First-principles data

compound  symmetry  theory  remark  result
Be3Ni2U  P6/mmm  r2SCAN meta-GGA  the magnetic order is undecided  maximum local moment m_max 1.78 μ_B; magnetisation μ0M 0.43 T; Fermi-level spin polarization magnitude 36 %; E(lowest non-FM order) − E(FM) 1 meV per magnetic atom
Nb2TaC3  P63/mmc  r2SCAN meta-GGA  -  compression modulus 314 GPa